Computed values

Crystal; Symmetry; Case; Theory; Density of states at the Fermi energy [states/eV per atom]
Mg2SbI; P-6m2; at 0.5 GPa; GGA-PBEsol; 0.124